DFT results

crystal; space group; observed; theory; result
inverse spinel CuFe₂O₄; Imma; CuFe2O4 (phase not stated): Young's modulus = 150 GPa (298 K, approximate); r2SCAN; "shear modulus 65 GPa; Young's modulus 174 GPa"
Sr₃AlSb₃ (001) surface; Cmce; -; r²SCAN+rVV10; surface energy 0.5 J/m2